Computed values

At the r2SCAN+rVV10 level, Cu2Al2Te3Se (C2) shows a lattice thermal conductivity along a at 300 K by the Boltzmann equation in r2SCAN of 8.66 W/(m K), a lattice thermal conductivity along b at 300 K by the Boltzmann equation in r2SCAN of 8.02 W/(m K), a lattice thermal conductivity along c at 300 K by the Boltzmann equation in r2SCAN of 8.49 W/(m K), a free path beyond which half of the heat is carried at 300 K by the Boltzmann equation in r2SCAN of 152.8 nm, a mean lattice thermal conductivity with one isotope of each element at 300 K by the Boltzmann equation in r2SCAN of 8.57 W/(m K) and a share of the heat-carrying phonons' scattering that is by four-phonon collisions at 300 K by the Boltzmann equation in r2SCAN of 14.8 %.
According to r2SCAN+rVV10, orthorhombic ZnGaSnAs3 (P2221, #17) has a lattice thermal conductivity along a at 300 K by the Boltzmann equation in r2SCAN of 17.95 W/(m K), a lattice thermal conductivity along b at 300 K by the Boltzmann equation in r2SCAN of 14.50 W/(m K), a lattice thermal conductivity along c at 300 K by the Boltzmann equation in r2SCAN of 17.53 W/(m K), a free path beyond which half of the heat is carried at 300 K by the Boltzmann equation in r2SCAN of 332.3 nm, a mean lattice thermal conductivity with one isotope of each element at 300 K by the Boltzmann equation in r2SCAN of 17.12 W/(m K) and a share of the heat-carrying phonons' scattering that is by four-phonon collisions at 300 K by the Boltzmann equation in r2SCAN of 12.0 %.
According to r2SCAN+rVV10, tetragonal Cs4ZnBeSn2Te8 (P42/nnm, #134) has a lattice thermal conductivity along a at 300 K by the Boltzmann equation in r2SCAN of 0.70 W/(m K), a lattice thermal conductivity along b at 300 K by the Boltzmann equation in r2SCAN of 0.70 W/(m K), a lattice thermal conductivity along c at 300 K by the Boltzmann equation in r2SCAN of 1.61 W/(m K), a free path beyond which half of the heat is carried at 300 K by the Boltzmann equation in r2SCAN of 17.3 nm, a mean lattice thermal conductivity with one isotope of each element at 300 K by the Boltzmann equation in r2SCAN of 1.02 W/(m K) and a share of the heat-carrying phonons' scattering that is by four-phonon collisions at 300 K by the Boltzmann equation in r2SCAN of 10.4 %.
At the r2SCAN+rVV10 level, NiAs-type MgTe shows a lattice thermal conductivity along a at 300 K by the Boltzmann equation in r2SCAN of 2.52 W/(m K), a lattice thermal conductivity along b at 300 K by the Boltzmann equation in r2SCAN of 2.52 W/(m K), a lattice thermal conductivity along c at 300 K by the Boltzmann equation in r2SCAN of 3.75 W/(m K), a free path beyond which half of the heat is carried at 300 K by the Boltzmann equation in r2SCAN of 14.0 nm, a mean lattice thermal conductivity with one isotope of each element at 300 K by the Boltzmann equation in r2SCAN of 2.97 W/(m K) and a share of the heat-carrying phonons' scattering that is by four-phonon collisions at 300 K by the Boltzmann equation in r2SCAN of 8.1 %.
At the r2SCAN level, monoclinic YTiO3F (C2/m, #12) shows a lattice thermal conductivity along a at 300 K by the Boltzmann equation in r2SCAN of 3.83 W/(m K), a lattice thermal conductivity along b at 300 K by the Boltzmann equation in r2SCAN of 6.10 W/(m K), a lattice thermal conductivity along c at 300 K by the Boltzmann equation in r2SCAN of 3.08 W/(m K), a free path beyond which half of the heat is carried at 300 K by the Boltzmann equation in r2SCAN of 22.3 nm, a mean lattice thermal conductivity with one isotope of each element at 300 K by the Boltzmann equation in r2SCAN of 4.22 W/(m K) and a share of the heat-carrying phonons' scattering that is by four-phonon collisions at 300 K by the Boltzmann equation in r2SCAN of 7.0 %.
At the r2SCAN level, Pt2TiO6 (P-31m) shows a lattice thermal conductivity along a at 300 K by the Boltzmann equation in r2SCAN of 33.09 W/(m K), a lattice thermal conductivity along b at 300 K by the Boltzmann equation in r2SCAN of 33.09 W/(m K), a lattice thermal conductivity along c at 300 K by the Boltzmann equation in r2SCAN of 21.47 W/(m K), a free path beyond which half of the heat is carried at 300 K by the Boltzmann equation in r2SCAN of 70.1 nm, a mean lattice thermal conductivity with one isotope of each element at 300 K by the Boltzmann equation in r2SCAN of 29.60 W/(m K) and a share of the heat-carrying phonons' scattering that is by four-phonon collisions at 300 K by the Boltzmann equation in r2SCAN of 2.7 %.
At the r2SCAN level, wurtzite SiC shows a lattice thermal conductivity along a at 300 K by the Boltzmann equation in r2SCAN of 501.60 W/(m K), a lattice thermal conductivity along b at 300 K by the Boltzmann equation in r2SCAN of 501.60 W/(m K), a lattice thermal conductivity along c at 300 K by the Boltzmann equation in r2SCAN of 428.99 W/(m K), a free path beyond which half of the heat is carried at 300 K by the Boltzmann equation in r2SCAN of 950.9 nm, a mean lattice thermal conductivity with one isotope of each element at 300 K by the Boltzmann equation in r2SCAN of 537.84 W/(m K) and a share of the heat-carrying phonons' scattering that is by four-phonon collisions at 300 K by the Boltzmann equation in r2SCAN of 1.2 %. As measured, SiC (6H, P63mc) has a thermal conductivity of 4.9 W/(cm K) (single crystal, in the basal plane, 300 K, n-type, N impurity 1e17 per cm3, longitudinal heat flow) and a thermal conductivity of 273 W/(m K) (single crystal, along c, 300 K, semi-insulating).
According to r2SCAN, SnGe3O8 (Immm) has a lattice thermal conductivity along a at 300 K by the Boltzmann equation in r2SCAN of 29.41 W/(m K), a lattice thermal conductivity along b at 300 K by the Boltzmann equation in r2SCAN of 22.93 W/(m K), a lattice thermal conductivity along c at 300 K by the Boltzmann equation in r2SCAN of 15.65 W/(m K), a free path beyond which half of the heat is carried at 300 K by the Boltzmann equation in r2SCAN of 47.3 nm, a mean lattice thermal conductivity with one isotope of each element at 300 K by the Boltzmann equation in r2SCAN of 23.51 W/(m K) and a share of the heat-carrying phonons' scattering that is by four-phonon collisions at 300 K by the Boltzmann equation in r2SCAN of 4.0 %.